Computed values

compound & symmetry & case & theory & root-mean-square displacement of Au along one axis at 298 K by PBEsol [Å] \\
\hline
scandium gold germanide ScAuGe & P-6m2, No. 187 & element: Au & PBEsol, harmonic & 0.082 \\